Calculations on electrons in cubic La$_3$YO$_6$ in Ia$\bar{3}$ with HSE06 + spin-orbit coupling yield a highest power factor over relaxation time (300 K) of 3.2 ×10¹⁰ W/(m K² s), a highest power factor over relaxation time (600 K) of 8.4 ×10¹⁰ W/(m K² s) and a highest power factor over relaxation time (900 K) of 14 ×10¹⁰ W/(m K² s). With HSE06 + spin-orbit coupling, we obtain for electrons in Cs2PtC2 in P-3m1 a highest power factor over relaxation time (300 K) of 17 ×10¹⁰ W/(m K² s), a highest power factor over relaxation time (600 K) of 43 ×10¹⁰ W/(m K² s) and a highest power factor over relaxation time (900 K) of 67 ×10¹⁰ W/(m K² s).